{"compound": "monoclinic HfO2", "space_group": "P21/c", "system": "Os on Hf's site, charge +2, spin 1, about C1 symmetry, nucleus: Hf with 7 O at 2.02 to 2.23 Å, 3.44 Å from the atom with the most spin", "method": "HSE06", "remark": "hardly checked against measurements for such a metal; the isotropic part lacks core polarization", "principal ¹⁷⁷Hf hyperfine value (smallest in size) [MHz]": 7.26, "principal ¹⁷⁷Hf hyperfine value (middle in size) [MHz]": 7.62, "principal ¹⁷⁷Hf hyperfine value (largest in size) [MHz]": 10.0}
{"compound": "HfZrO4", "space_group": "Pc", "system": "F on O's site next to La on Zr's site, polar orthorhombic phase, Hf and Zr in alternate (001) planes, charge -1, spin 1/2, on the O site with 1 Hf and 2 Zr at a mean 2.11 Å, about C1 symmetry, nucleus: Hf with 7 O at 2.04 to 2.25 Å, 3.48 Å from the atom with the most spin", "method": "HSE06", "remark": "hardly checked against measurements for such a metal; this charge is never the stable one; the isotropic part lacks core polarization", "principal ¹⁷⁷Hf hyperfine value (smallest in size) [MHz]": 10.1, "principal ¹⁷⁷Hf hyperfine value (middle in size) [MHz]": 11.0, "principal ¹⁷⁷Hf hyperfine value (largest in size) [MHz]": 11.3}
{"compound": "HfSiO4", "space_group": "I41/amd", "system": "N on O's site next to N on O's site, charge +1, spin 1/2, about C1 symmetry, nucleus: Hf with 7 O at 2.09 to 2.28 Å and 1 N at 2.39 Å, 3.27 Å from the atom with the most spin", "method": "HSE06", "remark": "a lower, rearranged state exists; the isotropic part lacks core polarization", "principal ¹⁷⁷Hf hyperfine value (smallest in size) [MHz]": 37.2, "principal ¹⁷⁷Hf hyperfine value (middle in size) [MHz]": 37.6, "principal ¹⁷⁷Hf hyperfine value (largest in size) [MHz]": 53.0}